* Ta2WC3 [Pnma, #62]: r²SCAN G 242 GPa, tensile modulus 591 GPa
* PbLu5Y6O18 [P1, #1]: r²SCAN G 60 GPa, tensile modulus 158 GPa
* LiC32O4N2H33 [P1]: r²SCAN+D4 G 6 GPa, tensile modulus 15 GPa
* Ba3Th3MoSb2 [P-62m, #189]: GGA-PBEsol G 21 GPa, tensile modulus 54 GPa